First-principles data

Task: estimate the LAK + Boltzmann transport result for fcc Rh(111) with a thin melt-quenched SiOCH overlayer (55×10¹⁴ atoms/cm² in the layer, 2-sample average, 100 Å² lateral cell) (remark: the same calculation in r2SCAN missed its lab check; a learned potential made the layer).
Answer: degree of diffuse electron scattering, 1 - p (0 when purely specular) 0.887 and thickness-normalised excess resistivity Δρ·d for one surface of a thick film 4.59 μΩ cm nm

Q: What does rev-vdW-DF2 on r2SCAN+rVV10 geometries give for single-atom Cs on a suspended graphene sheet with a 4N-substituted divacancy rim (remark: not checked against measurements)?
A: The trans-sheet penetration energy barrier measured from the as-landed position is 7.70 eV.

Q: What does PBE0-D3(BJ) give for the gas-phase reaction Zr(OMe)4 + NH3 → Zr(NH2)(OMe)3 + MeOH (remark: not checked against measurements; the saddle lies below the separated products; the barrier from the reactants' complex may be much higher)?
A: The one-step activation enthalpy at 298 K relative to the separated reactants is 34.5 kJ/mol and the ΔS_act at 298 K, 1 bar (one step, reactants at infinite separation) is -139 J/(mol K).

Task: estimate the DD-r2SCAN result for Ni on the Hf site in monoclinic hafnia [P21/c] (minimum-energy configuration at every charge state) (remark: the spin is unsure; not checked against measurements).
Answer: E(0/-) - E_VBM 1.51 eV, pressure coefficient of the (0/-1) transition level relative to the valence band maximum -1 meV/GPa and pressure coefficient of E_C − ε(0/-1) 9 meV/GPa

Task: estimate the RPBE on r2SCAN+rVV10 geometries result for one Ir atom on a suspended 1H-MoS2 monolayer having a single upper-face S vacancy, with 4% biaxial tensile strain (remark: not checked against measurements; leaving the opening costs more).
Answer: penetration barrier from above, relative to the landing site 2.62 eV and out-of-plane diffusion barrier across the sheet from the bottom side, from the landing site 2.62 eV

Q: What does ωB97M-V//ωB97X-D3(BJ) give for OH⁺ formation by elimination of neutral GaF from gas-phase GaF(OH)⁺ (remark: not checked against measurements)?
A: The dissociation energy D_0 is 6.30 eV.

Q: What does hybrid DFT (HSE06) give for a missing B atom in c-boron nitride (charge -2, spin 1/2, about C3v symmetry, nucleus: B with 4 N at 1.47 to 1.60 Å, 3.06 Å from the atom with the most spin, mean of 6 alike) (remark: in a test radical the isotropic part was over 25% off the all-electron value)?
A: The principal ¹¹B hyperfine coupling constant of smallest magnitude is -0.76 MHz, the intermediate-magnitude principal value of the ¹¹B hyperfine tensor is -2.59 MHz, the largest-magnitude principal value of the ¹¹B hyperfine tensor is -3.00 MHz and the core-polarization correction to the ¹¹B Fermi-contact hyperfine coupling is 0.21 MHz.

Q: What does harmonic transition-state theory on optB88-vdW//rev-vdW-DF2 give for the elementary step MoOI2* → MoI2* + O* on Si-terminated MoSi2(10-11) (hexagonal phase) (remark: the same calculation in rev-vdW-DF2 missed its lab check on barriers)?
A: The log10 of the forward rate constant in s⁻¹ at 200 °C is 2.3, the log10 of the forward rate constant in s⁻¹ at 300 °C is 4.2, the log10 of the forward rate constant in s⁻¹ at 400 °C is 5.5 and the log10 of the reverse rate coefficient in s⁻¹ per surface site at 300 °C, for unit coverages of the reacting species is 7.5.